Relaxed structures from a DFT study of the gas-phase protolysis Ta(CH3)3Cl2 + HCOOH → Ta(HCOO)(CH3)3Cl + HCl

They can include metastable forms and fragments. Learned potentials proposed many of the starting structures.

A free molecule (4 C, 1 Cl, 10 H, 2 O and 1 Ta atoms, singlet), relaxed in ωB97X-D3(BJ):
18
pbc="F F F"
Ta 0.391 -0.172 0.352
C -1.39 -1.291 0.846
H -2.196 -1.179 0.104
H -1.777 -0.972 1.828
H -1.121 -2.358 0.921
C 0.598 -1.443 -1.349
H 1.626 -1.366 -1.74
H 0.373 -2.494 -1.113
H -0.088 -1.093 -2.14
C -1.115 1.398 0.319
H -1.731 1.396 1.231
H -1.781 1.174 -0.533
H -0.704 2.407 0.175
Cl 1.508 -1.206 2.085
O 1.276 1.168 -1.149
C 1.879 1.835 -0.255
H 2.592 2.632 -0.538
O 1.66 1.561 0.955

The reactants' complex (4 C, 2 Cl, 11 H, 2 O and 1 Ta atoms, singlet), relaxed in ωB97X-D3(BJ):
20
pbc="F F F"
Ta 0.382 -0.282 0.532
C -1.691 -0.75 0.929
H -2.322 -0.89 0.04
H -1.619 -1.721 1.459
H -2.169 -0.024 1.602
C 1.603 -1.976 1.02
H 1.016 -2.902 0.89
H 2.453 -2.031 0.318
H 1.995 -1.947 2.047
C 1.604 1.25 -0.383
H 2.63 0.858 -0.234
H 1.447 1.398 -1.461
H 1.527 2.219 0.131
Cl 0.648 0.65 2.62
Cl 0.157 -1.322 -1.619
O -1.066 1.548 -0.316
C -1.64 1.817 -1.353
H -2.243 2.735 -1.469
O -1.63 1.09 -2.449
H -1.081 0.28 -2.304

A free molecule (4 C, 1 Cl, 10 H, 2 O and 1 Ta atoms, singlet), relaxed in ωB97X-D3(BJ):
18
pbc="F F F"
Ta -0.238 -0.234 0.081
C 0.852 -1.111 1.702
H 1.931 -0.974 1.51
H 0.631 -2.186 1.795
H 0.618 -0.613 2.658
C 0.062 -1.47 -1.642
H 1.107 -1.352 -1.979
H -0.131 -2.529 -1.41
H -0.593 -1.161 -2.474
C -1.657 1.4 0.239
H -2.078 1.409 1.259
H -2.487 1.219 -0.464
H -1.225 2.388 0.028
Cl -2.067 -1.538 0.65
O 0.691 1.132 -1.399
C 1.348 1.724 -0.498
H 2.059 2.532 -0.752
O 1.177 1.362 0.699
